DFT results

Calculations on tetragonal germanium ditelluride in I-42d, tetragonal with WC yield a calculated energy of the lowest unoccupied state relative to the highest occupied state of 0.000 eV.

Calculations on Sn replacing vanadium (Sn_V) in a sheet of VTe4 (substitution level 1/4) with HISS (remark: doubtful: the moment doesn't fit the electron count, so bands are partly filled on this k-mesh) yield a calculated energy of the lowest unoccupied state relative to the highest occupied state of 0.000 eV, a total spin moment per cell of 2.084 μ_B and a maximum local spin moment of 2.441 μ_B.

With optB86b-vdW, we obtain for a neutral Sb interstitial (Sb_i) in trigonal K2Pb2AsSb in P3m1, trigonal (24-atom simulation cell) a calculated energy of the lowest unoccupied state relative to the highest occupied state of 0.000 eV.

Calculations on Si replacing Se (Si_Se) (site 1 of 3) in monoclinic hafnium triselenide in P2_1/m, monoclinic (doped with 8.33% silicon) with r2SCAN+rVV10 yield a calculated energy of the lowest unoccupied state relative to the highest occupied state of 0.000 eV.

Calculations on Ti replacing Nb (Ti_Nb) (site 2 of 4) in monoclinic TaNb7As3P5 in C2, monoclinic (substitution level 1/14) with r2SCAN meta-GGA yield a calculated energy of the lowest unoccupied state relative to the highest occupied state of 0.000 eV.

Calculations on Te replacing Br (Te_Br) in tetragonal Cs2GeCl5Br in I4mm, tetragonal (substitution level 1/4) with r2SCAN0 yield a calculated energy of the lowest unoccupied state relative to the highest occupied state of 2.314 eV, a total spin moment per cell of 1 μ_B and a maximum local spin moment of 0.646 μ_B.

With DFT-LDA, we obtain for a neutral Cd interstitial (Cd_i) in orthorhombic Cd5ZnSTe5 in Pmm2, orthorhombic (24-atom simulation cell) a calculated energy of the lowest unoccupied state relative to the highest occupied state of 0.000 eV.

Calculations on a neutral Pb vacancy (V_Pb) in monoclinic Sr2CaPbTe4 in P2/m, monoclinic (32-atom simulation cell) with DD-r2SCANH yield a calculated energy of the lowest unoccupied state relative to the highest occupied state of 0.000 eV, a total spin moment per cell of 2 μ_B and a maximum local spin moment of 0.187 μ_B.

Calculations on a neutral C-on-N antisite (C_N) in orthorhombic C3N in Cmmm, orthorhombic (32-atom simulation cell) with sX-LDA yield a calculated energy of the lowest unoccupied state relative to the highest occupied state of 0.000 eV.

Calculations on a neutral F vacancy in SrVZnF6 in P312 (27-atom cell) with SOGGA yield a calculated energy of the lowest unoccupied state relative to the highest occupied state of 0.000 eV.

Calculations on a neutral P vacancy (V_P) (site 1 of 4) in orthorhombic In6GaP7 in Imm2, orthorhombic (28-atom simulation cell) with r2SCAN meta-GGA yield a calculated energy of the lowest unoccupied state relative to the highest occupied state of 0.000 eV.

Calculations on a neutral Mg vacancy (V_Mg) in orthorhombic CsRbMgSn in Amm2, orthorhombic (32-atom simulation cell) with TM (remark: doubtful: the moment doesn't fit the electron count, so bands are partly filled on this k-mesh) yield a calculated energy of the lowest unoccupied state relative to the highest occupied state of 0.000 eV.

With HSE12s, we obtain for Sr replacing Mo (Sr_Mo) in hexagonal MgMoN2 in P6_3/mmc, hexagonal (substitution level 1/8) a calculated energy of the lowest unoccupied state relative to the highest occupied state of 0.000 eV.

With DSH, we obtain for a neutral C interstitial in SiO2 in P1 (24-atom cell) a calculated energy of the lowest unoccupied state relative to the highest occupied state of 7.158 eV.

Calculations on a neutral Hg interstitial (Hg_i) in rhombohedral CdHg6Te7 in R3m, rhombohedral (42-atom simulation cell) with HSE06 hybrid DFT yield a calculated energy of the lowest unoccupied state relative to the highest occupied state of 0.052 eV and a maximum local spin moment of 0.000 μ_B.

With optB88-vdW, we obtain for a neutral Sb interstitial in Ta2Ir2AlSb in Fdd2 (24-atom cell) a calculated energy of the lowest unoccupied state relative to the highest occupied state of 0.000 eV.